{"compound": "hexagonal LaCu2Ga", "space_group": "#194", "method": "mBEEF", "average volume per atom [A^3/atom]": 19.3}
{"compound": "orthorhombic Ru2AgCu3", "space_group": "#38", "method": "HISS", "DOS within ~0.2 eV of EF [states/eV per atom]": 0.493}
{"compound": "tetragonal Zr3Fe2Cu", "space_group": "#123", "method": "r2SCAN meta-GGA", "DOS within ~0.2 eV of EF [states/eV per atom]": 0.549}
{"compound": "Ga2SiSe", "space_group": "I-42d", "system": "+3% shear strain between [100] and [001]", "method": "HSE06 hybrid DFT", "calculated band gap [eV]": 1.62}